Compound, System, Method, Remark, Result
bare Si(100) slab with p(2×2) dimer buckling, "surface Si atom (bonded to 3 Si, and to Cl of the adsorbate; 0.3 Å below the adsorbate-free surface's top heavy atom; one of 2 alike) beside reacted MoOCl4 (split into Cl2MoO (on Si) and 2 × Cl (on Si)), surface coverage 0.85 nm⁻²", r²SCAN ΔSCF on r²SCAN+rVV10 geometries, "its lab check passed, but had no case like this; other products may be lower", silicon 2p3/2 ionisation energy referred to the adsorbate-free surface's vacuum level after calibration against a single measured line 105.14 eV; Si 2p3/2 BE shift from the substrate signal 0.90 eV; initial-state contribution to the Si 2p3/2 core-level shift relative to the substrate peak 0.67 eV; Si 2p3/2 final-state shift vs. the substrate line 0.23 eV
dried a-SiO₂ slab with a free OH coverage of 1.4 nm⁻² and strained Si exposed at the surface, "surface Si atom (bonded to 5 O; 2.0 Å below the adsorbate-free surface's top heavy atom) beside intact adsorbed BF3, surface coverage 0.69 nm⁻²", HSE06 ΔSCF on r²SCAN+rVV10 geometries, "its lab check passed, but had no case like this; one small patch, and a learned potential made the glass; the surface is metastable, as it has a lower form; at best metastable, as a reacted form is lower", silicon 2p3/2 ionisation energy referred to the adsorbate-free surface's vacuum level after calibration against a single measured line 109.89 eV; Si 2p3/2 BE shift from the substrate signal 1.04 eV